Simulation summary

Q: What does TASK give for calcium aluminum telluride (CaAl2Te4) (I422)?
A: The direction-averaged hole mass mh (harmonic mean) is 0.540 mₑ.